[r2SCAN+rVV10] MeOH adsorbed on Si(100)-(2×1), with one Br on each dimer atom, not dissociated, surface concentration 0.85E14 cm-2: shortest nonbonded distance from adsorbate H to surface Br = 2.86 Å, largest change in C-H bond length on adsorption = 0.008 Å, largest change in O-H bond length on adsorption = 0.003 Å, largest change in C-O bond length on adsorption = 0.000 Å